First-principles data

* amorphous 2:1:3 indium-gallium-zinc oxide, Zn atom (bonded to 4 O; to 5 O without the defect; 3.77 Å from the defect) at interstitial H (charge +1; as a hydroxyl; nearest metals Zn at 2.3 Å, In at 2.3 Å, Zn at 2.4 Å, Ga at 2.7 Å and Zn at 3.0 Å): DFT (r2SCAN) (remark: not checked against measurements; a learned potential made the glass; without the cell's charged background, about 0.2 eV higher per unit of positive charge; with the core hole its sign may differ) Zn 1s binding energy shift in the initial-state approximation, relative to the Zn mean in the pristine film -0.37 eV, initial-state Zn 1s core-level binding energy shift relative to the same atom in the defect-free structure 0.05 eV
* the aqueous cleavage of the Si-N bond of Si(OH)3-NHSi(CH3)3 (a cluster model of SiCN) by H3PO4, 3 further explicit waters, etchant at 1 mol/L, associative path: LC-ωPBE-D3(BJ)/SMD//B3LYP-D4 (remark: this method missed its lab check; the change with temperature is unreliable; ωB97M-V's Si-N barriers are far below those from measured etch rates) log10(k_Eyring/s⁻¹) per bond at 80 °C with 1 mol/L etchant 8.1, log10(k_Eyring/s⁻¹) per bond at 160 °C with 1 mol/L etchant 6.8
* gaseous SiPh(OMe), name: methoxo(phenyl)silicon: ωB97X-D3(BJ) ZPVE 3.669 eV
* [Ga(C₃H₄N₂)(OH)(H₂O)₄]²⁺(aq), octahedral, singlet, ligand bound by 1 ring N, protonated at ring N; ligand, in any protonation state: pyrazole: ωB97M-V/SMD//B3LYP-D4 with no outer waters IAO charge on Ga 1.33 e, intrinsic atomic orbital charge on the pyrazole ligand 0.31 e, net IAO charge on coordinated hydroxide -0.55 e, average IAO charge per water ligand 0.23 e, IAO partial charge of the most positively charged hydrogen atom 0.449 e
* electron-induced loss of a singly charged bromine cation from gas-phase MoBr₂(CO) leaving neutral MoBr(CO) and 2 free electrons: r²SCAN-D4//ωB97X-D3(BJ) (remark: not checked against measurements) thermochemical onset at 0 K 14.87 eV
* Ru2Si in Pnma: PBEsol on rescaled r²SCAN geometries (remark: not checked against measurements) bulk ballistic G/A along [010] (T = 300 K) 0.751 ×10¹⁵ S/m²
* the reactant complex of the gas-phase reaction MoOF4 + SiH(OSiH3)3 → MoO(Si(OSiH3)3)F3 + HF, singlet; second reactant: a molecular model of a hydride; surface modeled: silica: ωB97M-V//ωB97X-D3(BJ) (remark: not checked against measurements) enthalpy at 298 K with respect to the infinitely separated reactants -59.1 kJ mol⁻¹
* e + VO(OH) → O + V(OH)+ + 2e (dissociative ionization, gas phase): r²SCAN-D4//ωB97X-D3(BJ) (remark: not checked against measurements) thermochemical onset at 0 K 13.37 eV
* β-Si3N4(0001) with 6.0 OH and 6.0 NH per nm², H2 adsorbed on a full inhibitor layer of (dimethylamino)trimethylsilane (bound by SiMe3(NMe2) + H* → SiC3H9* + C2H7N; 2.0 per nm²), 1.50 nm² cell: transition-state theory on ωB97M-V//r²SCAN+rVV10 (remark: r2SCAN+rVV10 missed its lab check on layers' densities and losses; the slab has a lower form) log10[k_des,mol (s⁻¹)] at 150 °C 12.3, log10[k_des,mol (s⁻¹)] at 250 °C 12.1, log10[k_des,mol (s⁻¹)] at 350 °C 12.0, log10[k_des,mol (s⁻¹)] at 450 °C 12.0
* ZrO2 in Pca21, Ge on Zr's site, with the pure elements as reservoirs: hybrid DFT (HSE06) (remark: a hybrid suits this metal reservoir poorly; not checked against measurements) E_form (E_F at midgap) 6.86 eV, most stable charge state with the Fermi level at midgap 0.00 e, ΔE_f(q = +2) with the Fermi energy at the VBM 4.83 eV, ΔE_f(q = 0) with the Fermi energy at the VBM 6.86 eV, ΔE_f(q = -2) with the Fermi energy at the VBM 14.55 eV
* Ga₂O₃ in the amorphous state, hydroxyl's O at interstitial H (charge -1; with two electrons trapped on metals): HSE06 ΔSCF on r²SCAN geometries (remark: a learned potential made the glass; most sites include a lasting rearrangement of the glass; most sites are probably less stable than at charge +1) 1-standard-deviation spread of the O 1s XPS chemical shift over 16 sites 0.58 eV
* the reaction Ni(CH2CHCH2)Cp(g) + SiH4(g) → NiSi(s) + CpH(g) + CH3CHCH2(g) + H2(g): ωB97M-V with measured sublimation enthalpies and rev-vdW-DF2's formation energy of the solid (remark: this method missed its lab check) change in enthalpy on reaction, ΔH, at 298 K -2.74 eV
* hydroxylated α-cristobalite SiO₂(101) (4.9 OH/nm², single silanols), etch step (*O)3Si(CH3) + H2O(g) → (*O)2Si(CH3)(OH) + *OH (H2O breaking the Si-O back bond), in-plane cell area of 1.63 nm²: r²SCAN+rVV10 change in zero-point energy from the adsorbed reactant to the transition state -0.09 eV, ΔE_ZPE of the transition state vs. separated reactants 0.00 eV, ΔZPE_ads (before reaction) 0.08 eV, ΔZPE of reaction, from isolated reactants to product 0.08 eV
* In4AsP3 in P-43m, interstitial Ru, an ordered alloy: hybrid DFT (HSE06) (remark: a lower state may be missing; this method missed its lab check) lowest stable charge state q 0.00 e
* WSi₂ in I4/mmm, boron trapped by the tungsten vacancy: PBEsol on rescaled r²SCAN geometries (remark: not checked against measurements) base-10 logarithm of the number of vacancies per host atom needed to bind half of the boron atoms at 100 °C -11.8, base-10 logarithm of the number of vacancies per host atom needed to bind half of the boron atoms at 400 °C -7.0, base-10 logarithm of the number of vacancies per host atom needed to bind half of the boron atoms at 800 °C -4.8
* gaseous NbOBr⁺, doublet, cation of: bromooxoniobium: ωB97X-D3(BJ) ZPVE 0.103 eV
* gas-phase dissociative electron attachment e⁻ + Zn(OH)(acac) → Zn(OH)⁻ + acac, acac: acetylacetonato: r²SCAN-D4//ωB97X-D3(BJ) (remark: not checked against measurements) thermochemical onset at 0 K 2.54 eV
* gaseous PHEt, name: ethylhydridophosphorus: ωB97M-V//ωB97X-D3(BJ) weight of P-centered 3p orbitals in the vertical-ionization hole orbital 93 %, weight of H-centered 1s orbitals in the vertical-ionization hole orbital 5 %, RMS radius of the orbital vacated by vertical ionization 1.5 Å
* gas-phase dissociative electron attachment e⁻ + Si(OMe)3(OtBu) → Si(OMe)3⁻ + OtBu: PBE0-D3(BJ)//ωB97X-D3(BJ) (remark: not checked against measurements) thermochemical onset at 0 K 3.83 eV
* bare W(110), C atom (in C6H18HfN3; bonded to 3 H and N; one of 6 alike) of the adsorbed product of the step Hf(NMe2)4 → Hf(NMe2)3* + NMe2*, coverage 0.88 per nm²: r²SCAN on r²SCAN+rVV10 geometries (remark: the product may have lower forms) ground-state Bader charge of C 0.27 e, q_Bader(C) with the core hole (hole charge included) -0.79 e, adsorbate Bader electron gain in the core-hole state (overstates charge transfer) 0.61, spread of the C 1s initial-state shifts across like atoms (highest minus lowest) 0.83 eV
* free-standing (001) slab of polar orthorhombic (Pca21) Hf₀.₅Zr₀.₅O₂ with 6 cation layers, polar axis along c, alternating Hf and Zr planes, 1 H₂O adsorbed on each surface and 1 H⁺ transferred from the positive to the negative surface per 26 Å² cell: HSE06 on r²SCAN+rVV10 geometries (remark: not checked against measurements; sensitive to the arrangement of H; the k-mesh can miss a band edge) ionization energy I at the face with positive polarization charge 7.66 eV, ionization energy of the negative polar surface 6.54 eV, electron affinity of the positive polar surface 2.24 eV, E_ea (negatively polarised face) 1.12 eV, calculated band-gap energy (counting any surface states) 5.42 eV
* gas-phase reaction TaI3 → TaI2 + I: RPBE//PBE0-D3(BJ) (remark: not checked against measurements; a ground state's spin is unsure) ΔH_rxn at 298 K 297.5 kJ mol⁻¹
* wurtzite GaN in P63mc, Ag on Ga's site, in its lowest form at each charge: hybrid DFT (HSE06) (remark: a doubtful electronic state; it may have changed its form; not checked against measurements) Fermi level above E_V at which the stable charge state changes between 0 and -1, with -2% biaxial strain in the (001) plane 1.328 eV, (0/-1) charge transition level above the VBM at -1% strain under uniaxial stress along [100], most favorable defect orientation 1.269 eV
* Ru(0001) (clean surface), reaction AlMe3 → AlMe2* + Me* (AlMe3 = trimethylaluminium) at a full inhibitor layer of butanethiol (bound by BuSH → C4H9S* + ½ H2; 5.7 per nm²), less one molecule per cell,, 1.57 nm² slab cell, gas phase at 10 Pa: transition-state theory on optB88-vdW//r²SCAN+rVV10 (remark: not checked against measurements; from a constrained structure, not a true saddle; the top may be a constrained point on the way into the layer; with estimated vibrations) lg(k/s⁻¹) for the reaction starting from the adsorbed state, 250 °C 10.9
* pre-reaction complex in the gas-phase reaction of HfI₄ with cyclo[OSiH₂OSiH₂OSiH₂OSiH₂] to give Hf(OSiH₂OSiH₂OSiH₂OSiH₂I)I₃, singlet; second reactant: a molecular model of a siloxane ring of four Si; surface modeled: silica: ωB97X-D3(BJ) d(Hf–I) for the bond broken by the reaction 2.71 Å, Mayer bond index of the Hf-I bond that the reaction cleaves 1.11, d(Si–O) for the bond broken by the reaction 1.70 Å, Mayer bond index of the Si-O bond that the reaction cleaves 0.84, r_Hf–O (bond formed during the reaction) 2.31 Å, Mayer bond order of the new Hf–O bond made by the reaction 0.30
* bixbyite In₂O₃, Sr substitutional on In, In site with S₆ symmetry, charge state -1: DFT (PBEsol) Sr–O distance to the 6 nearest O neighbors 2.41 Å, Sr–O stretching force constant for the 6 nearest O neighbors 3.4 eV/Å²
* C₂H₂_ads on rhodium (211): RPBE//rev-vdW-DF2 (remark: the same calculation in rev-vdW-DF2 missed its lab check on binding energies) adsorption free energy in the harmonic approximation at 200 °C and 10 Pa -1.00 eV, adsorption free energy in the harmonic approximation at 300 °C and 10 Pa -0.74 eV, adsorption free energy in the harmonic approximation at 400 °C and 10 Pa -0.48 eV
* amorphous 1:1:2 indium-gallium-zinc oxide, Zn atom (bonded to 4 O; to 3 O without the defect; 3.86 Å from the defect) at an O vacancy holding two H (charge 0; as two H on metals; the missing O was bonded to 1 In, 1 Ga and 2 Zn; nearest metals In at 1.9 Å, Zn at 2.4 Å, Zn at 2.4 Å, Ga at 2.7 Å and Zn at 3.4 Å): LAK on r²SCAN geometries (remark: such values missed their lab check; a learned potential made the glass; includes a lasting rearrangement of the glass) ⁶⁷Zn quadrupolar coupling constant C_Q 21.4 MHz
* hydrogenated amorphous SiCN with 39 atomic percent hydrogen (simulated as Si₃₆N₂₂C₂₈H₅₄), reaction Si-N + HBr → Si-Br + H-N of one molecule with one Si-N bond, mean value for 3 representative bonds: r²SCAN+rVV10 (remark: barely checked against measurements; the glass is a bond-switching model; probably about 0.2 eV too low, to judge by coupled cluster on molecules; many such bonds gave no path; at some sites the molecule is no longer intact at the start) E_act with respect to the molecule's most favorable state next to the bond 0.79 eV
* gas-phase dissociative ionization e⁻ + ZnMeEt → ZnEt⁺ + CH3 + 2 e⁻: B2GP-PLYP-D3(BJ)//ωB97X-D3(BJ) (remark: not checked against measurements) thermochemical onset at 0 K 9.94 eV
* TiO₂ in the rutile structure with Al on 1 of the Ti sites and F on 1 of the O sites in 8 formula units, most stable configuration found, (101)-oriented film coherently strained on MoO₂, P1 symmetry, axes of the ideal rutile cell, monodomain, 0 K, fixed strain: DFT (PBEsol) (remark: the same calculation in r2SCAN+rVV10 missed its lab check; functionals disagree on how polar it is; for one orientation of the dopants; the cell is polar, so this may be a frozen ferroelectric's response; r2SCAN+rVV10 missed a lab check of how strain shifts anatase's soft mode; undoped rutile TiO2 comes out much too soft) induced polarization along the film normal at E = 1 MV/cm (softer bias polarity) 9.42 μC/cm², out-of-plane W_st at 1 MV/cm (softer field polarity) 4.88 J/cm³
* GeCl₃I···AlClI₂ product complex formed by gas-phase ligand exchange between GeCl₄ and AlI₃, singlet spin state: r²SCAN-D4//ωB97X-D3(BJ) (remark: not checked against measurements) enthalpy at 298 K with respect to the infinitely separated reactants -46.4 kJ mol⁻¹